Simulation summary

Within r²SCAN, ScNaNbVO7 (P1) is found to have a volume of 13.9 Å³ per atom.